1. S2Zr, isolated sheet, +1.5% biaxial strain in its plane: DFT (PBEsol) E_vac − E_VBM 6.82 eV
2. Cu (space group Fm-3m), +3% uniaxial strain along [111]: r2SCAN meta-GGA Fermi-level density of states 0.285 states/eV per atom, average v_F 11.50 10⁵ m/s, strain energy 6.629 meV/atom, σ_uniaxial (tensile > 0) 6.030 GPa
3. ordered Al0.5In0.5N (space group R-3m): GW (G0W0@PBE) theoretical lowest direct band-gap energy E_dir 3.200 eV; vs experiment: Al0.5In0.5N (alloy, wurtzite, P63mc): optical gap = 2.56 eV (film, sputtered on sapphire, degenerate n-type 10^20-10^21 cm-3, Burstein-Moss shifted)
4. CuAl2-type FeSn2, spins ferromagnetic: rSCAN magnetic moment per atom 0.59 μB per atom
5. GaMn2Ni4Tl (space group R-3m): MACE-MPA-0 (machine-learned potential) minimum optical phonon frequency ω_min at the Γ point (imaginary modes negative) 83.53 1/cm
6. AlBi2FeO6 (space group R3), +3% biaxial strain in the (0001) plane: r2SCAN meta-GGA (remark: not the ground state; doubtful: two programs disagree under PBEsol) electron effective mass 2.45 m0
7. W2Mo (space group Fmmm): EAM (force field) minimum optical phonon frequency ω_min at the Γ point (imaginary modes negative) 115.8 1/cm
8. In2AlP3 (space group I-4m2): GFN1-xTB (tight binding) bulk modulus 70 GPa
9. FeLiNbO4 (space group Imma): revPBE formation enthalpy -2.00 eV/atom
10. ordered MgSe0.25Te0.75 (space group P-4m2), -0.75% biaxial strain in the (100) plane: DFT (PBEsol) strain energy 0.662 meV/atom, mean in-plane stress σ_∥ (positive = tensile) -0.432 GPa
11. AgAl2Cu (space group Pmm2): LAK (remark: doubtful: it includes the strain energy of another functional's geometry) formation enthalpy 0.02 eV/atom
12. ordered MoS1.5Te0.5 (space group Imm2): r²SCAN+rVV10 theoretical lowest direct band-gap energy E_dir 0.697 eV
13. Hf2Rh3Zn3 (space group P4mm), +1.5% biaxial strain in the (001) plane: PET-OMAD-S (machine-learned potential) average volume per atom 15.5 A^3/atom
14. CHfN2Ti2 (space group Imm2): PET-MAD-S 1.6 (machine-learned potential) formation enthalpy -1.70 eV/atom
15. CGe3Si3Sn (space group Cm), +2% uniaxial strain along [100]: DFT (PBEsol) d_max from Sn to its first coordination shell 2.262 Å, mean lateral strain ε_lat -0.488 %
16. ordered Cd0.5Zn0.5Te (space group R3m), +2% biaxial strain in the (0001) plane, other dimensions held: PBE+rVV10L theoretical bandgap energy 0.51 eV